At the HSE12s level, Mn3SnGe2 in P6/mmm (remark: doubtful: it relaxed to a cell whose proportions differ from the given one's by over 8%) shows a volume per atom of 21.0 Å^3/atom.

According to r2SCAN meta-GGA, YAuTe₂ in R3̄m has a volume per atom of 37.3 Å^3/atom.